With r2SCAN+rVV10, we obtain for the etch step (*O)2(*S)SiF + HF(g) → (*O)2SiF2 + *SH (HF breaking the Si-S back bond; S in place of one of the site's O neighbours) on α-cristobalite SiO2(101) surface with 4.9 single silanols/nm² (computational cell spanning 1.63 nm² in the surface plane) (remark: charges from the smooth valence density) a Bader charge Q_B (reacting Si, TS) of 3.17 e, a Bader charge Q_B (reacting S, TS) of -1.12 e, a Bader charge Q_B (reacting F, TS) of -0.78 e and a Bader charge Q_B (reacting H, TS) of 0.48 e.